Computed values

When the (0001) surface plane of In$_2$S$_3$ (diindium trisulfide) (R$\bar{3}$c) (5.9 Å thick layer) is calculated with PBE+D3(BJ), the ionization energy is 5.99 eV.

When an ordered CdS$_{0.5}$Se$_{0.5}$(11$\bar{2}$0) slab (P3m1) (4.2 Å thick layer) is calculated with r2SCAN, the ionization energy is 6.28 eV.

When a 2D slab of BiSbTe$_3$ (P2/m) (1L) is calculated with PBE+D3, the ionization energy is 5.10 eV.

When a 2H-aluminum monophosphide(10$\bar{1}$0) slab (13.5 Å thick layer) is calculated with MS2, the ionization energy is 5.97 eV.

When an alpha-dilithium oxide(111) slab (7.9 Å thick layer) is calculated with PBEsol, the ionization energy is 3.96 eV.

When a chalcopyrite-type NaPN$_2$(110) slab (10.5 Å thick layer) is calculated with r2SCAN, the ionization energy is 5.44 eV.

When the (010) surface of KScBr4 (Cmmm) (10.6 Å film) is calculated with PBE, the ionization energy is 6.80 eV.

We ran PBEsol+D3(BJ) on a 2D slab of InGaSeTe (R3m) (1L) (remark: doubtful) and found that its ionization energy is 4.92 eV.